First-principles data

At the DFT (r2SCAN) level, Na₂BaVSe₄ (P-42₁c) shows an enthalpy of formation of -1.41 eV/atom.

At the r²SCAN+U level, CoO (P4₂/mmc) shows an enthalpy of formation of -1.03 eV/atom. Experimentally, CoO (cubic, Fm-3m) has a formation enthalpy of -237.9 kJ/mol (298.15 K).